{"formula": "adsorbed N2 on Al/Ru-terminated RuAl(110)", "xc": "rev-vdW-DF2", "shortest bond from adsorbate N to surface Ru [Å]": 1.97, "N-N bond length within the adsorbate [Å]": 1.12}